According to r²SCAN, an O atom (bonded to 3 In at 2.06 to 2.14 Å) in non-crystalline In-Ga oxide of metal composition In:Ga = 1:1 (defect-free, melt-quenched sample 4) (remark: such values missed their lab check; a learned potential made the glass) has a C_Q (e²qQ/h) of ¹⁷O of 4.04 MHz and a η$_Q$ of 0.07.

According to r²SCAN, magnesium and silicon co-doped zinc blende GaN, 16.7 at.% Mg and 16.7 at.% Si on the cation sublattice (σ = 0, single SQS configuration, Ga$_{32}$Mg$_8$Si$_8$N$_{48}$) (remark: not checked against measurements) has a lattice parameter a of 4.470 Å.

According to PBE0-D3(BJ)//ωB97X-D3(BJ), gas-phase HfF⁺ production via e⁻ + HfF(NH$_3$) → HfF⁺ + NH$_3$ + 2e⁻ (remark: not checked against measurements) has a thermodynamic threshold (T = 0 K) of 8.07 eV.

According to ωB97M-V//ωB97X-D3(BJ), the gas-phase dissociative ionization e⁻ + GeMe4 → GeMe3 + CH3⁺ + 2 e⁻ (remark: not checked against measurements) has a thermodynamic threshold (T = 0 K) of 13.18 eV.